DFT results

SbSn2 in P2 by r2SCAN (remark: doubtful: it includes the strain energy of another functional's geometry) -> ΔE_f 0.14 eV/atom
CoAl7 in Pmmm, +1.5% biaxial strain in the (001) plane by PBEsol -> cell volume per atom 15.0 Å³ per atom
chalcopyrite InLiTe2 by PBE -> ρ 4.593 g/cm^3, average nearest-neighbor distance 2.793 Å, lattice parameter a 6.525 Å, c-axis length 12.81 Å, average of the 4 shortest interatomic distances from the Li site 2.778 Å [experimental value: density = 4.87 g/cm³ (tetragonal), a = 6.418, c = 12.498 Å (chalcopyrite)]
V2Tl4O7 in P-3m1, +2% uniaxial deformation along [1-100] by PET-MAD-S 1.6 (machine-learned potential) -> E_strain 0.744 meV atom⁻¹, uniaxial stress σ (positive in tension) 0.603 GPa
ZrSi7C8 in P3m1 by PBE -> electron effective mass 0.95 m0
CuCo in P-6m2, (10-10)-plane biaxial strain: +0.75% by MEAM (force field) -> E_strain 1.146 meV atom⁻¹, mean biaxial stress (tension positive) 2.082 GPa
Mo2SSe3 in P3m1, (0001)-plane biaxial strain: -1% by GFN1-xTB (tight binding) (remark: doubtful: it relaxed to a cell whose proportions differ from the given one's by over 8%) -> orientationally averaged effective hole mass (harmonic average) 1.273 m0, E_strain 2.115 meV atom⁻¹, mean biaxial stress (tension positive) -1.713 GPa
Pb2SnHfO6 in R3m, -4.5% uniaxial strain along [11-20] by PBE -> avg. transverse strain ε_T 1.440 %
Nb2O5 in Pmmn, +2% uniaxial deformation along [001] by PBEsol -> E_strain 3.375 meV atom⁻¹, uniaxial stress σ (positive in tension) 3.596 GPa
AlGaIn2N4 in Ama2 by PET-OMat-S (machine-learned potential) -> energy difference ΔE with respect to the I-4 ordered configuration 26.94 meV atom⁻¹
Al4As3Sb in Pmm2 by r2SCAN (remark: without LO-TO splitting) -> top zone-centre optical mode 380 1/cm
alpha-cristobalite GeO2 in P41212 by r2SCAN -> calculated band gap 4.09 eV [experimental value: GeO2 (rutile, P42/mnm): band gap = 4.6 eV]
CaZn2O3 in P3m1 by SevenNet-0 (machine-learned potential) -> lowest Γ-point phonon frequency excluding acoustic modes (imaginary reported as negative) 35.88 1/cm
Al2GaMn2Ge in P4mm by MACE-MPA-0 (machine-learned potential) -> Voigt–Reuss–Hill shear modulus 45.78 GPa, modulus of elasticity (Hill average) 118.4 GPa, C11 145.5 GPa, C12 49.11 GPa, C13 66.93 GPa, C33 229.3 GPa
HfPtSi in Pnma, +2% biaxial strain in the (001) plane by PBEsol -> E_strain 13.81 meV atom⁻¹, mean biaxial stress (tension positive) 6.838 GPa
ZrHf2GeO8 in Amm2 by PBEsol -> ρ 8.296 g/cm^3, average nearest-neighbor distance 1.958 Å, lattice parameter a 3.578 Å, b 6.864 Å, c-axis length 10.58 Å, average of the 4 shortest interatomic distances from the Ge site 1.900 Å
InScAl2O6 in P21/c, -1% biaxial strain in the (001) plane by PBE -> largest O–ligand distance in the first coordination shell 1.857 Å, strain along the (001) plane normal 0.556 %
ErAs in F-43m by SevenNet-0 (machine-learned potential) -> ΔE_f -1.05 eV/atom [experimental value: ErAs (NaCl structure, Fm-3m): formation enthalpy = -75.6 kcal/mol, or -1.64 eV/atom]
In5P4As in Imm2, -3% uniaxial deformation along [010] by GFN1-xTB (tight binding) -> cell volume per atom 26.6 Å³ per atom
zinc-blende GaAs, +3% uniaxial deformation along [110] by GFN1-xTB (tight binding) -> lowest Γ-point phonon frequency excluding acoustic modes (imaginary reported as negative) 199.7 1/cm
Na2Zn2O3 in P21/c, -3.6% biaxial strain in the (100) plane by PBEsol -> calculated E_g^dir 1.161 eV
Zr2TiY in P3m1 by PBE -> ρ 5.588 g/cm^3, average nearest-neighbor distance 3.080 Å, lattice parameter a 3.256 Å, c-axis length 31.00 Å, average of the 12 shortest interatomic distances from the Ti site 3.130 Å
Mo3WS8 in Pmm2, (001)-plane biaxial strain: +1.6% by GFN1-xTB (tight binding) (remark: doubtful: it relaxed to a cell whose proportions differ from the given one's by over 8%) -> electron effective mass 0.82 m0
TaMnO2Se2 in Cmmm by LDA (remark: doubtful: it includes the strain energy of another functional's geometry) -> ΔE_f -1.47 eV/atom